Simulation summary

We ran HISS on the thallium bismuth sulfide TlBiS2 (space group R3m) (on the lattice of TlBiSe2) and found that its computed smallest direct gap is 1.748 eV. In the lab, unstrained TlBiS2 (R-3m) shows a band gap of 0.4 eV.
When Zr3SSeTe4 (space group P3m1) is calculated with rev-vdW-DF2, the volume is 28.6 Å³/atom.
We ran PET-OMat-S (machine-learned potential) on the Au-Rh compound AuRh3 (space group P-6m2) and found that its bulk modulus is 197 GPa.
We ran r2SCAN-L on the barium palladium phosphide BaPd2P2 (space group P4/mmm) and found that its volume is 21.0 Å³/atom.
When LaNiO2 (space group P4/mmm) is calculated with LDA (VWN) (remark: doubtful), the magnetic moment is 0.00 μB/atom.
We ran LDA on antifluorite Mg2C (+2.25% biaxial strain in the (110) plane) and found that its lowest optical phonon at the zone centre (negative if imaginary) is 351.9 cm⁻¹, its mean electronic relative permittivity is 8.731 and its long-wavelength refractive index (mean over directions) is 2.955.
We ran vdW-DF-cx on ZnMgRbBO3Br2 (space group R3) and found that its formation energy is -2.17 eV/atom.
When Pb3S2Se (space group Immm) is calculated with PBEsol, the volume is 26.6 Å³/atom.